monoclinic ZrO2, titanium–oxygen defect pair (Ti_Zr–O_i), charge -1, spin 1/2, about C1 symmetry, nucleus: Zr with 7 O at 2.06 to 2.28 Å, 3.2 Å from the atom with the most spin / r2SCAN on HSE06 geometries (remark: this charge is never the stable one; the isotropic part lacks core polarization; in a test radical the isotropic part was over 25% off the all-electron value) / axial ⁹¹Zr hyperfine coupling b (A∥ = a + 2b) 0.23 MHz
HfZrO4 [Pc], lanthanum–tungsten defect pair (La_Zr–W_Hf), polar orthorhombic phase, Hf and Zr in alternate (001) planes, charge 0, spin 1/2, about C1 symmetry, nucleus: Zr with 7 O at 2.03 to 2.26 Å, 3.48 Å from the atom with the most spin / DD-PBE0 on HSE06 geometries (remark: hardly checked against measurements for such a metal; the isotropic part lacks core polarization) / axial ⁹¹Zr hyperfine coupling b (A∥ = a + 2b) -0.42 MHz